Simulation summary

At the PET-OMAD-S (machine-learned potential) level, ε-titanium hydride (+1.6% (001) biaxial strain, out-of-plane dimension fixed) (remark: without LO-TO splitting) shows a highest zone-center phonon of 1305 cm-1.